First-principles data

With HSE06, we obtain for C on O's site next to Hf on Si's site in alpha-quartz SiO2 (P3221) (remark: C_O–Hf_Si(+4) can rearrange into a lower defect; C_O–Hf_Si(+4) has rearranged away from the named sites; C_O–Hf_Si(+4) may not be converged; the host may rearrange around C_O–Hf_Si(+4)) a pair binding energy (energy released on pairing) for EF at the VBM of 2.45 eV.

Calculations on migration of the Cu interstitial in ZrO2 (P42/nmc, No. 137) (tetragonal, q = +2, unpaired electrons: 1) with r²SCAN (remark: r2SCAN's barrier changed by +0.36 eV from the smaller supercell to the larger, so it may not be converged in the cell's size; With this defect the whole of the smaller supercell can distort from the tetragonal structure, and fall in r2SCAN by 0.7 eV; The lowest form's or the saddle's largest moves, in the smaller cell and then in HSE06, add up to over 0.8 Å, so HSE06's value is less sure) yield a migration energy (Em) for three-dimensional transport of 1.98 eV.

With r²SCAN, we obtain for hexagonal SrNiO3 (P63/mmc, No. 194) a formation energy from the elements of -1.94 eV per atom.

Calculations on F on O's site in H-LaBO3 (P21/m) (site 4f at 0.34 0.02 0.67) with r²SCAN with HSE06 band edges yield a ZPL for capture of a valence-band hole (initial charge state -1) of 4.36 eV, a reorganisation energy λ for hole capture by a centre of charge -1 of 1.49 eV, an average phonon energy for hole capture in charge state -1 of 82 meV, a lower bound on the electron–phonon coupling strength (Huang–Rhys S) for hole capture at defect charge -1 of 18.1, a crossing-point barrier for nonradiative multiphonon hole capture by the center in charge state -1 of 1.38 eV and a photoluminescence peak energy for radiative recombination of a valence-band hole with the defect in charge state -1 of 2.87 eV.